Calculated properties

Task: estimate the r2SCAN result for P_Si-V_Si in hafnium silicate (I41/amd) (in the q = -3 charge state) (remark: such values missed their lab check).
Answer: initial-state O 1s core-level binding energy shift relative to the pristine crystal for an atom 1.4 Å from the defect center -1.77 eV, initial-state O 1s core-level binding energy shift relative to the pristine crystal for an atom 1.5 Å from the defect center -1.87 eV, initial-state O 1s core-level binding energy shift relative to the pristine crystal for an atom 1.7 Å from the defect center -1.79 eV, initial-state O 1s core-level binding energy shift relative to the pristine crystal for an atom 2.4 Å from the defect center -1.82 eV, initial-state O 1s core-level binding energy shift relative to the pristine crystal, averaged over 2 atoms at 2.6 Å from the defect center (lower value of 2 inequivalent site types at that distance) -1.85 eV and initial-state O 1s core-level binding energy shift relative to the pristine crystal for an atom 2.6 Å from the defect center (higher value of 2 inequivalent site types at that distance) 0.19 eV

Task: estimate the HSE06 result for a Si dangling bond (backed by three Si, a model of the Pb1 centre) near the interface of SiO2 on (001) silicon (model 2) (1.1 Å into the Si from interface 2, total charge +1, reaction: Si-H → H in one of that atom's back bonds) (remark: one path at one site in one model; this method missed its lab check).
Answer: ΔETS vs. neutral passivated site and a hole at the Si valence band maximum 1.89 eV and energy of the final state relative to the neutral passivated site alone and a hole at the valence-band edge of Si 1.47 eV

Task: estimate the HSE06 result for In_Ga-V_Ga in alpha-gallium nitride (charge 0, spin 3/2, about Cs symmetry, nucleus: N with 3 Ga at 1.94 Å, with the most spin).
Answer: ¹⁴N HFC principal value Aii (lowest in magnitude) -0.48 MHz, ¹⁴N A-tensor eigenvalue of intermediate magnitude -0.50 MHz, largest-magnitude principal component of the nitrogen-14 hyperfine interaction 36.7 MHz and core polarisation term of the ¹⁴N isotropic HFCC -12.7 MHz

Q: What does PBE0-D3(BJ)//ωB97X-D3(BJ) give for the gas-phase dissociative ionization e⁻ + GaMe3(py) → GaMe3⁺ + pyridine + 2 e⁻ (py: pyridine) (remark: not checked against measurements)?
A: The thermochemical onset at 0 K is 9.21 eV.

Q: What does r2SCAN+rVV10 give for the reaction Sn(dmae)* + F* + Hdmae(g) → Sn(dmae)2* + HF(g) (dmae = 2-dimethylaminoethoxide) at a top Sn atom (originally bonded to 6 F) on SnF4(001) surface (1.65 nm^2 surface supercell) (remark: not checked against measurements)?
A: The ΔE_uptake of the ligand is 0.03 eV.

Q: What does r2SCAN give for a Zn atom (bonded to 4 O; 3.61 Å from the defect) at interstitial H (charge -1; as a hydroxyl; nearest metals Zn at 2.6 Å, Zn at 2.6 Å, In at 2.6 Å, In at 2.8 Å and In at 2.8 Å) in amorphous indium gallium zinc oxide with an atomic ratio of In:Ga:Zn = 2:1:3 (remark: such values missed their lab check; a learned potential made the glass; it may ionize in a larger cell; metals trap two of the electrons, and in HSE06 such forms are almost never as stable as charge +1; includes a lasting rearrangement of the glass)?
A: The ⁶⁷Zn NMR quadrupolar coupling parameter C_Q is 24.3 MHz and the asymmetry parameter η of the electric field gradient tensor is 0.43.

Q: What does HSE06 give for N on O's site next to N on O's site in rutile GeO2 (P42/mnm) (charge 0, spin 1, about C2h symmetry, nucleus: O with 3 Ge at 1.88 to 1.92 Å, 2.69 Å from the atom with the most spin, mean of 4 alike)?
A: The isotropic ¹⁷O HFCC is -3.30 MHz, the anisotropic part b of the ¹⁷O hyperfine interaction (A∥ = a_iso + 2b) is -1.73 MHz, the ¹⁷O quadrupole coupling constant is 7.85 MHz, the ηQ is 0.06, the atomic spin population (Voronoi partitioning) is 0.018 electrons and the integrated s spin density inside the atomic PAW sphere is 0.001 electrons.

Q: What does r2SCAN+rVV10 on rev-vdW-DF2 geometries give for an ordered monolayer of the carboxylic acid C19H38O2 (R-COOH → RCOO* + ½ H2, R = octadecyl) on clean Al(111) single-crystal surface (remark: this kind of calculation missed its lab check)?
A: The energetically most favorable coverage on a per-molecule basis (out of 3.63, 4.15 and 4.84) is 4.15 molecules/nm².

Q: What does r2SCAN+rVV10 give for a C atom (bonded to 3 H and N; one of 8 alike) of intact adsorbed Ti(NMe2)4 on uncovered (110) face of tungsten (0.88 nm⁻² coverage) (remark: at best metastable, as a reacted form is lower)?
A: The C-H bond length (min) is 1.09 Å, the longest C-H bond distance is 1.10 Å, the d_C-N is 1.45 Å and the perpendicular height above the outermost heavy atom of the adsorbate-free substrate is 5.2 Å.

Q: What does HSE06 give for F_C-V_C in 4H-silicon carbide (on two quasi-cubic C lattice sites, total spin moment 0 μB in the +3 charge state and 1 μB in the +2 charge state, a metastable rather than ground state in the +3 charge state) (remark: such barriers missed their lab check, and real ones can be far lower)?
A: The activation barrier for capture of an electron at charge +3, Marcus model is 1.17 eV, the classical barrier to hole trapping by the defect in charge state +2, from configuration-coordinate curves is 0.09 eV and the Marcus-theory energy barrier to hole capture, initial charge +2 is 0.06 eV.

Q: What does r2SCAN+rVV10 give for a shorted capacitor of wurtzite ZnO (0001) between Mo-ended MoN(0001) electrodes (8 cation planes thick, NiAs-type MoN strained to fit the film, single domain) (remark: the same calculation in HSE06 missed its lab check; an interface reacted; a band edge is near the Fermi level in r2SCAN+rVV10, so carriers may spill into the film)?
A: The n-type SBH (polarization away from the interface) is -0.80 eV, the electron injection barrier at the electrode to which the polarization points is -1.03 eV, the hole barrier Φh at the interface with negative bound polarization charge is 1.98 eV and the Schottky barrier for holes ΦBp (P toward the contact) is 2.21 eV.

Q: What does ωB97M-V without VV10//ωB97X-D3(BJ) give for gaseous Zr(OMe)3(OSiMe3) (name: trimethoxo(trimethylsiloxo)zirconium)?
A: The electric dipole moment is 0.90 D.

Q: What does r2SCAN give for an O atom (bonded to 4 In; 3.47 Å from the defect) at an O vacancy holding one H (charge +1; as H on metal; the missing O was bonded to 2 In and 1 Zn; nearest metals Zn at 1.9 Å, In at 2.2 Å, In at 2.5 Å, Zn at 3.2 Å and In at 3.2 Å) in In-Zn-O in the amorphous phase (In:Zn at. ratio 5:1) (remark: not checked against measurements; a learned potential made the glass; without the cell's charged background, about 0.2 eV higher per unit of positive charge; with the core hole its sign may differ)?
A: The O 1s binding energy shift without final-state effects, relative to the O average in the defect-free film is -0.22 eV and the O 1s binding energy shift in the initial-state approximation, relative to the same atom without the defect is 0.12 eV.

Q: What does HSE06 on r2SCAN geometries give for a Zn atom (bonded to 4 O; 3.43 Å from the defect) at interstitial H (charge -1; as a hydroxyl; nearest metals Zn at 2.3 Å, In at 2.4 Å, Zn at 2.5 Å, Zn at 2.6 Å and In at 3.1 Å) in amorphous In-Zn oxide (In:Zn = 1:2) (remark: such values missed their lab check; a learned potential made the glass; it may ionize in a larger cell; metals trap two of the electrons, and in HSE06 such forms are almost never as stable as charge +1; includes a lasting rearrangement of the glass; the sign means little, as η is near 1)?
A: The ⁶⁷Zn NMR quadrupolar coupling parameter C_Q is -8.0 MHz.

Q: What does transition-state theory on RPBE//r2SCAN+rVV10 give for the etch step (*Ge)(*GeF)2GeF + H2O(g) → (*Ge)(*GeF)2Ge(OH) + HF(g) (H2O replacing F) on Ge(110), with one F on each top Ge atom (1.36 nm² cell) (remark: r2SCAN+rVV10 missed its lab check on barriers)?
A: The log₁₀[r(1 Torr, 25 °C)/s⁻¹] for reaction from the gas phase (r per free site) is -8.8, the log₁₀[r(1 Torr, 250 °C)/s⁻¹] for reaction from the gas phase (r per free site) is -4.5 and the log₁₀[r(1 Torr, 600 °C)/s⁻¹] for reaction from the gas phase (r per free site) is -2.2.

Task: estimate the r2SCAN-D4/SMD//B3LYP-D4 result for scission of the In-O linkage in In(OH)2(H2O)-OSn(OH)3, a cluster model for an oxide containing In, Ga, Zn or Sn such as IGZO or ITO, by the OH⁻ anion in water (with 3 extra water molecules treated explicitly, 1 mol L⁻¹ etchant, via hydrolysis) (remark: this method missed its lab check; the change with temperature is unreliable; the metal has fewer neighbors than in many solids, so may react far more easily than its film; the metal may hold too few waters; ωB97M-V's barriers on metals are below measured ones; forms with a further bridge, which can be much lower, were left out).
Answer: log10(k_Eyring/s⁻¹) per bond at 80 °C with 1 mol/L etchant 7.3

Q: What does r2SCAN on r2SCAN+rVV10 geometries give for a surface O atom (bonded to Ta, and to Ta of the adsorbate; 1.0 Å below the adsorbate-free surface's top heavy atom) beside the adsorbed product of the step O-H* + TaCl5 → O-TaCl4* + HCl on amorphous Ta2O5 with 4.7 OH per nm² (coverage 0.79 per nm²) (remark: one small patch, and a learned potential made the glass; the surface is metastable, as it has a lower form; the product may have lower forms)?
A: The Bader effective charge of oxygen in the ground state is -1.06 e and the O Bader charge (core-hole state, incl. hole charge) is -0.67 e.

Task: estimate the ωB97M-V//ωB97X-D3(BJ) result for the metathesis reaction HfI4 + Al(C2H5)3 → Hf(C2H5)I3 + Al(C2H5)2I in the gas phase (remark: not checked against measurements).
Answer: enthalpy change from reactants to products at 298 K 1.4 kJ mol⁻¹, ΔrG(100 °C, 1 bar) -7.8 kJ mol⁻¹, ΔrG(200 °C, 1 bar) -10.9 kJ mol⁻¹, ΔrG(300 °C, 1 bar) -14.1 kJ mol⁻¹ and ΔrG(400 °C, 1 bar) -17.4 kJ mol⁻¹

Q: What does TASK on r2SCAN geometries give for bulk InSb (F-43m) in which 6.25% of the indium sites are occupied by beryllium (impurity density 9.0×10²⁰ cm⁻³) (periodic impurity array (q = 0), undoped r2SCAN+rVV10 latt. params., w/o SOC) (remark: the same calculation in HSE06 missed its lab check)?
A: The band-filling shift of the absorption edge for as many holes in the rigid bands of the dopant-free host is 0.624 eV, the rigid-band m*_opt of the dopant-free host at matched hole concentration is 0.387 m₀ and the rigid-band unscreened plasma energy of the pristine host at equal hole density is 1.79 eV.

Q: What does HSE06 (relaxed in HSE06) give for H_i defect in amorphous In-Ga-Zn oxide, cation ratio In:Ga:Zn = 3:1:1 (168-atom supercell, sample 7, EF at the CBM, referenced to ½H2) (remark: a learned potential made the glass; the activation energy is too high, to judge by measurements)?
A: The E_f + Em (lowest formation energy, long-range migration barrier), q = +1 is -0.18 eV.

Task: estimate the r2SCAN+rVV10 result for a slab model of the tetragonal HfO2 (112) surface (P42/nmc, free-standing, 8 cation layers) (indexed with a = 3.6 Å, b = 3.6 Å, c = 5.2 Å, 3 × (O → 2 F) per 36 Å² surface cell on each side) (remark: not checked against measurements; it may have no barrier to the lower form; only metastable).
Answer: mean bond length of F bound to 1 cation (at the face with the higher vacuum level) 1.88 Å, mean Bader charge of F bound to 1 cation (at the face with the higher vacuum level) -0.65 e, mean M–(μ_2-F) bond distance on the face with the higher vacuum energy level 2.13 Å, mean Bader charge on F atoms coordinated to 2 cations on the higher-vacuum-level face -0.75 e, mean M–(μ_3-F) bond distance on the face with the higher vacuum energy level 2.28 Å and mean Bader charge on F atoms coordinated to 3 cations on the higher-vacuum-level face -0.76 e

Q: What does r2SCAN give for a Pt_Ta center in Ta4N3 (I4/mmm) (ordered-vacancy NaCl-type structure, most stable of the symmetry-inequivalent sites) (remark: not checked against measurements; the ideal crystal is unstable in this method)?
A: The dissolution energy of Pt with elemental bulk Pt and Ta as reference states is 2.14 eV.

Task: estimate the r2SCAN+rVV10 result for the short-circuited Cr/o-ZrO2/Cr heterostructure (polar Pca2_1 phase, all layers (111)-oriented) (body-centred cubic Cr strained onto a film of 6 cation planes, atomically abrupt contacts, single-domain state, zero of polarisation at cubic fluorite) (remark: not checked against measurements).
Answer: average out-of-plane polar cation–anion displacement in the bulk 0.17 Å

Task: estimate the DD-PBE0 on HSE06 geometries result for a S_O center in baddeleyite (zirconia) (charge -1, spin 1/2, on the O site with 3 Zr at a mean 2.09 Å, about C1 symmetry, nucleus: S with 4 Zr at 2.39 to 3.07 Å and 2 O at 2.69 to 2.72 Å, part of the defect, 2.42 Å from the atom with the most spin) (remark: the isotropic part lacks core polarization).
Answer: ³³S Fermi contact hyperfine coupling -3.69 MHz and anisotropic ³³S hyperfine parameter b (A∥ = a + 2b) -0.18 MHz

Q: What does r2SCAN give for Ta migration by the interstitial mechanism in Ni2Si (Pnma) (axes b < a < c)?
A: The tantalum Bader net charge in the minimum-energy state is 1.31 e, the Ta magnetic moment in the lowest-energy configuration is 0 Bohr magnetons, the relaxation volume Ω_rel of the lowest-energy state is 27.2 Å³, the minimum Ta-Si distance in the ground state is 2.53 Å and the minimum Ta-Ni distance in the ground state is 2.61 Å.

Task: estimate the r2SCAN result for S_Si-S_Si in c-silicon (net spin moment: 0 μB for charge +2, 1 μB for charge +1) (remark: depends on the cell's size; such values missed their lab check).
Answer: photoluminescence linewidth at 0 K for recombination of a conduction-band electron with the defect in charge state +2 0.05 eV and luminescence band width at 0 K for capture of a hole by the defect with charge +1 0.05 eV

Q: What does transition-state theory with Eckart tunneling on PW6B95-D3(BJ)//ωB97X-D3(BJ) give for the oxidative addition reaction CoH(PF3)3 + H2 → CoH3(PF3)3 in the gas phase (remark: the same calculation in ωB97M-V missed its lab check on rates; in ωB97M-V at 300 °C it's limited by collisions, so only an upper bound; overstated, as the saddle lies below the reactants; may be far slower at low pressure)?
A: The log₁₀[k∞(100 °C)/(cm³ molec⁻¹ s⁻¹)] is -8.8, the log₁₀[k∞(200 °C)/(cm³ molec⁻¹ s⁻¹)] is -8.8, the log₁₀[k∞(300 °C)/(cm³ molec⁻¹ s⁻¹)] is -8.8 and the log₁₀[k∞(400 °C)/(cm³ molec⁻¹ s⁻¹)] is -9.0.

Q: What does rev-vdW-DF2 give for the reaction Rh(CH2CHCH2)(CO)2* → Rh(CH2CHCH2)(CO)* + CO* on Si-terminated MnP-type RhSi(011) (axes b < a < c) precovered with 7.6 CH3 per nm² (cell cross-section 1.58 nm^2) (remark: this method missed its lab check on clean surfaces' barriers; the barrier may be far too high, as the path may not begin at the reactant's lowest pose; the layer rearranges into a higher form than its reference, and a lower one may exist; the search may have missed a lower arrangement of the layer; the clean surface's value is doubtful)?
A: The transition-state destabilization relative to the clean surface, both energies referenced to the gas (positive = less stable) is 2.35 eV.

Task: estimate the binary-encounter-Bethe (BEB) theory on G0W0 levels//ωB97X-D3(BJ) result for gaseous YH(tBu)2 (name: bis(tert-butyl)hydridoyttrium) (remark: not checked against measurements).
Answer: σ_max (total electron-impact ionization) 30.6 Å² and electron kinetic energy at the ionisation cross-section peak (E_peak) 68 eV

Task: estimate the PBEsol result for F-doped Au Σ5 (310)[001] symmetric tilt grain boundary (fcc) (Γ = 1/0.54 atoms/nm²) (remark: the same calculation in r2SCAN missed its lab check).
Answer: minimum segregation energy over all sites, relative to a substitutional site in bulk Au (negative if bound) -0.38 eV

Task: estimate the PBEsol result for the band of the C-C stretch of CH bonded to two C, Pt and Ru (mixed with the bend of CH bonded to two C, Pt and Ru; C-C stretch of C bonded to three C and Pt; the higher in wavenumber of 2 such; one mode per cell) at the reacting site after the step Pt(MeCp)Me3 → C9H15Pt* + H* (Pt(MeCp)Me3 dissociates at a C-H bond of the ring's methyl) on uncovered (0001) face of ruthenium (supercell cross-section 1.0 nm²) (remark: not checked against measurements; the product may have lower forms).
Answer: integrated IR absorption intensity per cell, polarised along the surface normal 0.0 km/mol

Q: What does HSE06 on r2SCAN geometries give for an O atom (bonded to 1 In, 1 Ga and 1 Zn; 3.03 Å from the defect) at interstitial H (charge -1; as H on metal; nearest metals Ga at 1.7 Å, Ga at 1.9 Å, Ga at 2.8 Å, Ga at 2.9 Å and In at 3.3 Å) in amorphous indium gallium zinc oxide with an atomic ratio of In:Ga:Zn = 3:2:1 (remark: such values missed their lab check; a learned potential made the glass; usually not the lowest form at this charge)?
A: The ¹⁷O C_Q is 5.63 MHz.